| crystal | space group | case | functional | remark | result |
|---|---|---|---|---|---|
| TlRh2O4(010) | Pmmn, #59 | slab: large | RPBE | relaxed again to a volume 8% larger than its try's | ΔE_Cl (RPBE) -0.22 eV |
| HfTa3Co2(011) | Fmm2, #42 | no spin | r²SCAN | - | E_surf 2.78 J m⁻² |